PBEsol + non-self-consistent spin-orbit coupling on rescaled r2SCAN geometries gives a freestanding 0.21 nm (11$\bar{2}$0) film of IrAl$_3$ in P6$_3$/mmc (1 monolayer, 300 K, transport along [1$\bar{1}$00]) (remark: not checked against measurements; partly reconstructed from the ideal cut) a ballistic conductance per unit width for a Fermi level shift of -0.2 eV of 1.65 G₀/nm, a ballistic conductance per unit width for a Fermi level shift of -0.1 eV of 2.65 G₀/nm, a ballistic conductance per unit width for a Fermi level shift of +0.1 eV of 2.00 G₀/nm and a ballistic conductance per unit width for a Fermi level shift of +0.2 eV of 1.83 G₀/nm.
RPBE on rescaled r2SCAN geometries gives a freestanding 1.14 nm (001) film of tantalum phosphide in I4$_1$md (8-atomic-layer asymmetric slab, ordered H adsorption on the Ta-terminated top side at 9 × 10¹⁴ atoms/cm², 300 K, conduction along the high-conductance in-plane <100> axis) (remark: not checked against measurements) a ballistic conductance per unit width for a Fermi level shift of -0.2 eV of 8.52 G₀/nm, a ballistic conductance per unit width for a Fermi level shift of -0.1 eV of 7.95 G₀/nm, a ballistic conductance per unit width for a Fermi level shift of +0.1 eV of 5.67 G₀/nm and a ballistic conductance per unit width for a Fermi level shift of +0.2 eV of 4.58 G₀/nm.
r²SCAN gives a freestanding 2.23 nm (0001) film of rhenium in P6$_3$/mmc (10-layer slab at 300 K, current in the [11$\bar{2}$0] direction) (remark: not checked against measurements) a ballistic conductance per unit width for a Fermi level shift of -0.2 eV of 37.8 G₀/nm, a ballistic conductance per unit width for a Fermi level shift of -0.1 eV of 33.0 G₀/nm, a ballistic conductance per unit width for a Fermi level shift of +0.1 eV of 28.2 G₀/nm and a ballistic conductance per unit width for a Fermi level shift of +0.2 eV of 27.5 G₀/nm.